Computed values

trigonal Pt1 S5 Se1 Sn2 (P3m1) by r²SCAN => calculated maximum gap around the Fermi energy 0.801 eV, calculated gap between the highest occupied and lowest unoccupied levels 0.801 eV